First-principles data

At the PBEsol level, Ca4As2Se (P-6m2) (remark: doubtful) shows an average high-frequency dielectric constant of 7.219.
According to PBEsol, scandium aluminum oxide (ScAl3O6) (#146) has an average high-frequency dielectric constant of 3.754, an orientationally averaged refractive index in the long-wavelength limit of 1.938 and a refractive index difference ne − no of -0.042.
According to PBEsol, Li3AgCl4 (Pm-3m) has an average high-frequency dielectric constant of 3.662, an orientationally averaged refractive index in the long-wavelength limit of 1.914 and a refractive index difference ne − no of 0.000.
At the PBE level, yttrium aluminum indium nitride (YAl2InN4) (#65) (remark: doubtful) shows an average high-frequency dielectric constant of 7.922 and an orientationally averaged refractive index in the long-wavelength limit of 2.815.
According to PBE, hafnium zirconium titanium oxide (HfZrTi2O8) (#21) has an average high-frequency dielectric constant of 5.488 and an orientationally averaged refractive index in the long-wavelength limit of 2.343.
At the PBEsol level, BaSrGaVO6 (#216) shows an average high-frequency dielectric constant of 6.426.
At the PBEsol level, CdMgZn2O4 (Amm2) (remark: doubtful) shows an average high-frequency dielectric constant of 5.314 and an orientationally averaged refractive index in the long-wavelength limit of 2.305.
At the PBEsol level, Cd3F2Br3Cl (#42) shows an average high-frequency dielectric constant of 3.277.
In experiments on AlN (F-43m), the electronic permittivity is 4.2 (zinc blende). At the PBE level, zinc-blende AlN shows an average high-frequency dielectric constant of 4.618.
At the PBE level, calcium cadmium fluoride (CaCdF4) (#123) shows an average high-frequency dielectric constant of 2.532, an orientationally averaged refractive index in the long-wavelength limit of 1.591 and a refractive index difference ne − no of -0.006.
At the PBEsol level, Cd2MgZnSe4 (Pm) (remark: doubtful) shows an average high-frequency dielectric constant of 6.755 and an orientationally averaged refractive index in the long-wavelength limit of 2.599.
As measured, MgO (Fm-3m) has an electronic permittivity of 3.01 (295 K, from oscillator fit to reflectance, infrared reflectance). As measured, MgO (periclase, Fm-3m) has a refractive index of 1.74 (visible light). At the PBE level, wurtzite MgO (#186) shows an average high-frequency dielectric constant of 2.982, an orientationally averaged refractive index in the long-wavelength limit of 1.727 and a refractive index difference ne − no of 0.027.